DFT results

crystal, space group, theory, result
C₁₇H₁₅BrO₂S, "P1̄, No. 2", r²SCAN+rVV10, electron effective mass along a direction 9° from [101] 7.7 m_e; electron effective mass along a direction 30° from [101̄] 16 m_e; effective mass of electrons (3° from the normal to the a–c plane) 43 m_e
PbCrReO₆, "P312, No. 149", r²SCAN+U, ab-plane effective electron mass 3.8 m_e; effective electron mass in the c direction 0.95 m_e
Li₂W(PO₄)₂, "P2₁/c, No. 14", r²SCAN+U, effective electron mass at 23° to the a* axis 4.1 m_e; electron effective mass along the b axis 4.6 m_e; electron effective mass along a direction 2° from [101̄] 48 m_e
Sr₂CuRuO₆, "C2/m, No. 12", r2SCAN, me* (11° from [001]) 2.8 m_e; electron effective mass along the b axis 3.2 m_e; effective electron mass at 11° to the a* axis 7.6 m_e
Rb₃I₂Br, "P3̄m1, No. 164", r²SCAN+rVV10, ab-plane effective electron mass 0.37 m_e; effective electron mass in the c direction 0.35 m_e
C₁₉H₁₅NO₄, "P1̄, No. 2", r²SCAN+rVV10, electron effective mass along a direction 8° from [110] 1.9 m_e; electron effective mass along a direction 19° from [11̄0] 5.2 m_e
Ca3SbP, Pnma, r²SCAN+rVV10, a-axis electron effective mass 0.70 m_e; effective electron mass in the c direction 0.78 m_e; electron effective mass along the b axis 1.4 m_e
Na₄CaP₆O₁₈, "C2/c, No. 15", r2SCAN, electron effective mass along a direction 2° from [101] 0.50 m_e; electron effective mass along the b axis 0.51 m_e; electron effective mass along a direction 2° from [101̄] 0.58 m_e
KAgSe, "P4/nmm, No. 129", r²SCAN+rVV10, ab-plane effective electron mass 0.19 m_e; effective electron mass in the c direction 0.22 m_e
C₄H₄Li₂O₆, "P2₁/c, No. 14", r²SCAN+rVV10, effective electron mass at 8° to the a* axis 1.0 m_e; me* (8° from [001]) 2.0 m_e; electron effective mass along the b axis 6.2 m_e
PbNi2F6, P-31m, r²SCAN+U, ab-plane effective electron mass 7.1 m_e; effective electron mass in the c direction 5.6 m_e
K₄Sr₂SnP₄, "Cc, No. 9", r²SCAN+rVV10, effective electron mass at 10° to the a* axis 0.28 m_e; electron effective mass along the b axis 0.32 m_e; me* (10° from [001]) 0.39 m_e
LiPdCl4, P21/c, r²SCAN+rVV10, a-axis electron effective mass 8.8 m_e; electron effective mass along the b axis 8.8 m_e; out-of-plane (⊥ ab) electron effective mass m* 21 m_e
GaAsO3, Cm, r2SCAN, electron effective mass at 20° from the normal to the ab plane 0.36 m_e; electron effective mass along the b axis 0.38 m_e; effective electron mass at 20° to the a direction 0.41 m_e
KGd₂CuMo₄O₁₆, "C2/c, No. 15", r2SCAN, effective electron mass at 6° to the a* axis 3.5 m_e; me* (6° from [001]) 5.4 m_e; electron effective mass along the b axis 5.6 m_e
KGeON, "Pca2₁, No. 29", r2SCAN, effective electron mass in the c direction 0.30 m_e; a-axis electron effective mass 0.35 m_e; electron effective mass along the b axis 0.51 m_e